## H-covered 4H-SiC(0001) with bilayer steps, apart from the reacting sites, reaction Br* + H* → HBr(g) (recombinative desorption) at an atom of a step's edge and a top atom bonded to it (C-Br and Si-H), in-plane supercell area 2.62 nm²
transition-state theory on RPBE//r2SCAN+rVV10 results
remark: r2SCAN+rVV10 missed its lab check on barriers; a spin crossing wasn't calculated; a structure isn't fully relaxed; its electronic state is in doubt
log10 of the rate constant of crossing the barrier in s⁻¹ (1100 °C): 7.3
log10 of the rate constant of crossing the barrier in s⁻¹ (1350 °C): 8.3
log10 of the rate constant of crossing the barrier in s⁻¹ (1600 °C): 9.1

## fluorosilicate glass (SiOF) with 7% F (modelled as Si36F8O68), one He atom
PBE0-D3(BJ) on r2SCAN+rVV10 geometries results
remark: not checked against measurements; the glass is a bond-switching model
barrier to permeation (highest point of the easiest path through the glass, relative to the free gas, median over 5 cells): 0.16 eV
barrier to diffusion (highest point of the easiest path through the glass, relative to the lowest site, median over 5 cells): 0.21 eV

## 2H-MoSe2 (P63/mmc) with Ta on 4.17% of the Mo sites (6.7×10²⁰ cm⁻³), bulk layered crystal, periodic array of neutral dopants, at the undoped r2SCAN+rVV10 lattice, no spin-orbit coupling
HSE06 on r2SCAN+rVV10 geometries results
remark: this method missed its lab check
computed change in the band gap on doping (between the host-like band edges): -0.061 eV

## hexagonal La2O3 (P-3m1), interstitial O, charge +1, spin 1/2, about Ci symmetry, nucleus: O with 1 O at 1.32 Å and 3 La at 2.55 to 2.60 Å, part of the defect and with the most spin, mean of 2 alike
DD-PBE0 on HSE06 geometries results
remark: this charge is never the stable one; the sign means little, as η is near 1
quadrupole coupling eQVzz/h of ¹⁷O: 14.7 MHz

## amorphous In-Ga-Zn oxide (In:Ga:Zn = 5:1:3), Ga atom (with a share of the trapped electrons; neighbours O at 1.86, 1.91 and 1.94 Å; nearest metal Zn at 2.38 Å; 1.71 Å from the defect) at an O vacancy (charge 0; the missing O was bonded to 2 In, 1 Ga and 1 Zn; nearest metals Ga at 1.7 Å, Zn at 1.7 Å, In at 2.5 Å, In at 3.0 Å and Ga at 3.5 Å)
LAK ΔSCF on r2SCAN geometries results
remark: not checked against measurements; a learned potential made the glass
core-level Ga 2p binding-energy shift (relative to its element's mean in the defect-free film): -0.78 eV

## gas-phase ion-pair formation e⁻ + AlMe(NMe2) → AlMe⁺ + NMe2⁻ + e⁻
CCSD(T)//ωB97X-D3(BJ) results
remark: not checked against measurements
thermochemical threshold energy at 0 K: 9.74 eV

## V_O in a-In-Ga-Zn-O (In:Ga:Zn = 3:1:2), realization no. 6 of the 168-atom cell
HSE06 (relaxed in HSE06) results
remark: a learned potential made the glass; not checked against measurements; the RPA puts such levels lower in energy; corrected for the glass's own relaxation
transition level below conduction band (+2/0, between each charge's most stable site): -0.35 eV

## neutral Ge–Si bond hydrolysis in Ge(SiH3)2F–SiH3 (SiGe cluster model) in water, associative reaction in pure water with 3 more waters included explicitly
PBE0-D3(BJ)/SMD//B3LYP-D4 results
remark: this method missed its lab check
Gibbs energy of the reactant complex relative to the separated reactants (25 °C): 16.1 kJ/mol
Gibbs energy of the second transition state relative to the separated reactants (Ge-Si breaks and 2 H transfers, 25 °C): 160.3 kJ/mol
Gibbs energy of the product complex relative to the separated reactants (25 °C): 14.7 kJ/mol

## gas-phase abstraction reaction of RhH(CO)4 with CH3 to give Rh(CO)4 and CH4
ωB97M-V//ωB97X-D3(BJ) results
remark: this method missed its lab check on activation energies
activation enthalpy at 298 K (from separated reactants, doublet path): 0.9 kJ/mol

## the reaction CH3C(CH2)OH* → CH3C(CH)OH* + H* on Ir(111)
r2SCAN+rVV10//rev-vdW-DF2 results
remark: not checked against measurements
reaction energy (each species adsorbed separately): -0.18 eV

## O diffusion in fcc Al along the Σ3 (111) symmetric tilt grain boundary with tilt axis [1-10]
RPBE results
remark: the same calculation in r2SCAN missed its lab check
segregation energy from its most stable site in bulk Al (negative if bound): 0.00 eV

## an isolated pair of neutral Y and Sb atoms, lowest electronic state found, relative to the separate atoms
scalar-relativistic LDA results
remark: not checked against measurements
interaction energy (2.2 Å apart): -1.755 eV
interaction energy (2.4 Å apart): -3.207 eV

## W (Im-3m), off-center N on W's site
DFT (r2SCAN) results
relaxation volume (216-site supercell): -3.4 Å³
distance from the defect atom to the nearest W atom: 2.04 Å
displacement of the N defect atom from the center of its site: 1.36 Å
Bader charge of the N defect atom: -1.50 e

## IrCl2Br⁻ formation by electron attachment to gas-phase IrCl3Br with loss of a neutral chlorine atom
B2GP-PLYP-D3(BJ)//ωB97X-D3(BJ) results
remark: not checked against measurements; a ground state's spin is unsure
thermochemical threshold energy at 0 K: -1.12 eV

## clean Mo(110), C atom (in C2H6Ga; bonded to 3 H and Ga, and to Mo of the surface) of the adsorbed product of the step GaMe3 → GaMe2* + Me*, 0.89 nm⁻² coverage
PBEsol ΔSCF on r2SCAN+rVV10 geometries results
remark: its lab check passed, but had no case like this; the product may have lower forms
core-level C 1s binding energy (from the Fermi level, calibrated to one measured line): 283.53 eV

## N-for-O substitution at the (010)-plane 180° ferroelectric domain wall in o-phase (Pca2_1) HfO2, opposite tetragonal-mode signs in the two domains, no polar-layer offset (locally Pbca), q = -1, defect at nonpolar parent coordinates (0.25, 0.75, 0.25), 3-coordinate O site, 53 Å² of DW per defect, DW motion with O crossing the cation plane
r2SCAN+rVV10 results
remark: not checked against measurements; uncorrected for its images' field, which can attract the wall
barrier for the wall to step through the defect (easier direction): 0.817 eV
barrier for the wall to step through the defect (harder direction): 0.862 eV
highest overall climb for the wall to pass the defect (easier direction): 0.876 eV
highest overall climb for the wall to pass the defect (harder direction): 0.908 eV

## interstitial O near the a-SiO2/a-InGaZnO4 interface (model 2), 1.1 Å deep in a-InGaZnO4 from interface 2, coordination 2 In + 1 Zn (q = +2), 2 In + 1 Zn (q = -2)
HISS results
remark: one site in one model; a metastable level in HSE06; not converged with the cell's size; the same calculation in HSE06 missed its lab check
transition level above valence band of amorphous InGaZnO4 (-1/-2): 2.04 eV

## gas-phase dissociation AlMe2(nPr)⁺ → AlMe2⁺ + nPr
ωB97M-V//ωB97X-D3(BJ) results
remark: not checked against measurements
dissociation energy at 0 K: 1.16 eV

## β-silicon nitride (P6_3/m, no. 176), complex of C replacing Si and C replacing Si, charge -1, spin 1/2, about C1 symmetry, nucleus: N with 1 C at 1.45 Å and 2 Si at 1.75 to 1.77 Å, 1.45 Å from the atom with the most spin
r2SCAN on HSE06 geometries results
remark: this charge is never the stable one
quadrupole coupling eQVzz/h of ¹⁴N: -3.41 MHz
net spin on the atom (in its Voronoi cell): 0.070 electrons

## germanium, substitutional Au dopant
r2SCAN with HSE06 band edges results
remark: an unsure finite-size correction; unreliable, as a larger cell changes the relaxation energy greatly; this method missed its lab check on levels
mean phonon energy (electron capture at charge 0): 22 meV

## monoclinic hafnia (P2_1/c, no. 14), shear along [00-1] on (110) with the remaining stresses relaxed, baddeleyite cell with a < b < c and β = 100°
DFT (r2SCAN) results
stiffness of the softest long-wavelength acoustic wave (at 10.5% shear strain): 31.5 GPa

## H loss from GeHF2⁺ to give GeF2⁺ in the gas phase
ωB97M-V//ωB97X-D3(BJ) results
remark: not checked against measurements
dissociation energy at 0 K: 3.50 eV

## near-interface dangling-bond defect on a C atom bonded to three Si atoms, in SiO2 on the polar (0001)/(000-1) surfaces of 4H-SiC, 1.0 Å into the 4H-SiC from interface 2, the C face, (000-1), of 4H-SiC against SiO2, Fermi level at the VBM of 4H-SiC, against H2 molecules
hybrid DFT (HSE06) results
remark: one site in one model; not checked against measurements
formation energy from the H-passivated site (charge +1): 2.38 eV
formation energy from the H-passivated site (charge 0): 2.19 eV
formation energy from the H-passivated site (charge -1): 3.95 eV

## a-In–Ga–Zn–O with cation ratio In:Ga:Zn = 1:3:6, O atom (bonded to 1 In, 1 Ga and 2 Zn at 1.87 to 2.47 Å), pristine, quenched model 1
DFT (r2SCAN) results
remark: such values missed their lab check; a learned potential made the glass; the sign means little, as η is near 1
quadrupole coupling C_Q of ¹⁷O: 2.99 MHz
field-gradient asymmetry η: 0.94